When LiHg$_2$PS$_4$ (space group Pmn2$_1$) is calculated with DFT-r2SCAN, the calculated smallest direct band-gap energy E$_g$,dir is 1.75 eV and the calculated band gap in the presence of spin-orbit coupling is 1.63 eV.